DFT results

GaAu [P4/nmm, #129]
functional: PBEsol
density of states N(E) averaged over approximately E_F ± 0.2 eV: 0.296 states/eV per atom
direction-averaged Drude plasma frequency: 6.662 eV
in-plane Drude plasma frequency: 6.667 eV
c-axis Drude plasma frequency: 6.653 eV
bulk resistivity × MFP, directional mean: 11.78 10⁻¹⁶ Ω m²
basal-plane resistivity scaling figure of merit (ρ_0λ): 11.71 10⁻¹⁶ Ω m²

TiNbRu2 [P4/mmm, #123]
functional: PBEsol
formation energy per atom: -0.48 eV atom⁻¹